Computed values

When BiSbSe3 [P2/m] is calculated with r2SCAN+D3(BJ)-ATM+SOC, the enthalpy of mixing ΔH_mix from the R-3m end members Bi2Se3 and Sb2Se3 is 0.572 meV/atom.

We ran GGA-PBEsol on Cs2AuBr [Fm-3m] (remark: without LO-TO splitting) and found that its highest Γ-point phonon frequency is 73 1/cm.

We ran mTASK on CsLiHgSe2 [I-4m2] and found that its electron band mass is 0.30 mₑ.

We ran rev-vdW-DF2 on BaAl2AuZn [I4mm] and found that its volume per atom is 23 Å³/atom.